First-principles data

Ac2CsCuS3Se (space group Cmcm) (element: Cu) was studied in DFT (PBEsol), where its PBEsol ω_min over optical phonons at Γ and cell-doubling phonons equals 21 cm⁻¹.